Calculated properties

Q: What does RPBE on rescaled r²SCAN geometries give for C trapped at a vacancy of N in MoN in Pnma (C next to 6 Mo) (remark: not checked against measurements)?
A: The binding energy E_b between the vacancy and the C interstitial (zero-point vibrations omitted, positive if binding is favourable) is 4.05 eV and the C–vacancy binding energy (relative to interstitial C, positive for attraction, with r2SCAN ZPE correction) is 4.05 eV.

Task: estimate the PBEsol on rescaled r²SCAN geometries result for carbon trapped by the nitrogen vacancy in N3 Ta4 in I4/mmm (the lowest of the inequivalent N sites, C next to 6 Ta) (remark: not checked against measurements).
Answer: binding energy E_b between the vacancy and the C interstitial (zero-point vibrations omitted, positive if binding is favourable) 0.61 eV and C–vacancy binding energy (relative to interstitial C, positive for attraction, with r2SCAN ZPE correction) 0.59 eV